First-principles data

an isolated neutral Ru–Rh atom pair (lowest-lying state found, unrestricted orbitals) was studied in scalar-relativistic r2SCAN (remark: spin-contaminated, so the true ground state's may differ), where its net number of unpaired spins (0.7 Å apart) equals 3 and its net number of unpaired spins (1 Å apart) equals 1.
Within ωB97M-V/SMD//B3LYP-D4, H3PO4-facilitated water attack on cluster-modeled SiCN (Si(NH2)3-N(CH3)SiH3) with Si-N bond rupture in an aqueous medium (microsolvated by 3 extra waters, 1 mol/L etchant, associative route) (remark: this method missed its lab check; no saddle was found, so a constrained structure stands in for it) is found to have an electronic energy of the first transition state relative to the separated reactants (Si-O forms) of -61.6 kJ/mol and an electronic energy of the ninth transition state relative to the separated reactants (Si-N breaks) of -96.6 kJ/mol.